Calculated properties

AgGaIBr3 (P1) by r2SCAN+rVV10 → band-gap shift per unit pressure -89.1 meV/GPa, calculated hydrostatic deformation potential of the gap (dE_g/dlnV) 1.12 eV, calculated slope of the minimum direct gap vs. ln(V/V_0) 1.43 eV, bulk modulus 12.5 GPa
TlYCrCl6 (C2) by r2SCAN+U+rVV10 → Cr-projected spin moment magnitude from a calculation with spin-orbit coupling 3.46 μ_B, total spin magnetic moment with spin-orbit coupling 4.00 μB per formula unit
LaNiRhSbP (P4/nmm) by r²SCAN → La 5d partial density of states at the Fermi level per eV per La atom 0.43, La 4f partial density of states at the Fermi level per eV per La atom 0.081, Ni 3d partial density of states at the Fermi level per eV per Ni atom 0.36, Rh 4d partial density of states at the Fermi level per eV per Rh atom 0.54, Sb 5s partial density of states at the Fermi level per eV per Sb atom 0.059, Sb 5p partial density of states at the Fermi level per eV per Sb atom 0.21
PbIn2UBr8 (P-1) by r2SCAN+U → avg. Bader vol. (Pb) 26.1 Å^3, avg. Bader vol. (In) 33.1 Å^3, avg. Bader vol. (U) 20.4 Å^3, avg. Bader vol. (Br) 41.3 Å^3
AuIn4 (Ccce) by r²SCAN → CIELAB lightness L* 93, redness (a*) 0.00, CIE 1976 b* coordinate 0.00, C* 0.00
scandium manganese indium carbide Sc2MnInC (P4/mmm) by r²SCAN → d_NN(Mn–C) 2.02 angstrom, d_NN(Sc–C) 2.28 angstrom, d_NN(Sc–In) 3.05 angstrom
terbium iridium germanide TbIrGe (Pnma), 193Ir Mössbauer effect by r²SCAN → iridium isomer shift referenced to metallic iridium 0.01 mm/s
Ba2Mg5In3 intermetallic (P-4m2) by r²SCAN → worst-axis ρ_0λ 35.0 ×10⁻¹⁶ Ω m²
Zr2Zn3In3 intermetallic (Pmmm) by r²SCAN → bulk modulus 98 GPa
PtAg3Au4 intermetallic (I4/mmm) by r²SCAN → Im ε_inter at ħω = 0.5 eV 78, Im ε_inter at ħω = 0.75 eV 20, Im ε_inter at ħω = 1 eV 10, Im ε_inter at ħω = 1.25 eV 7.6, Im ε_inter at ħω = 1.5 eV 9.2, Im ε_inter at ħω = 2 eV 10
potassium zirconium niobium chloride K2ZrNb6Cl18 (R-3) by r²SCAN → mean net atomic charge of K from Bader analysis 0.90 e, mean net atomic charge of Zr from Bader analysis 2.13 e, mean net atomic charge of Nb from Bader analysis 1.32 e, mean net atomic charge of Cl from Bader analysis -0.66 e
potassium thallium yttrium oxide K4TlY3O8 (R-3m) by r2SCAN shifted to the HSE06 gap → E_onset (direct absorption, α = 1/μm) 3.41 eV, calculated E_onset − E_g 0.40 eV, E_onset (direct absorption, α = 10/μm) 4.03 eV, 589 nm absorption coefficient due to k-conserving transitions 0.00 per μm, ideal solar cell efficiency for a 0.5 μm thick absorber with direct absorption only 1.4 %